{"compound": "Si (silicon)", "system": "silicon-boron pair (Si_i–B_Si), charge 0, spin 1/2, about Cs symmetry, nucleus: Si with 1 B at 1.98 Å and 3 Si at 2.36 to 2.53 Å, part of the defect, 1.98 Å from the atom with the most spin", "method": "DD-PBE0 on HSE06 geometries", "remark": "this charge is never the stable one; the isotropic part lacks core polarization", "isotropic hyperfine constant a(²⁹Si) [MHz]": -26.0, "axial spin-dipolar term b of the ²⁹Si A-tensor (A∥ = a_iso + 2b) [MHz]": -10.2}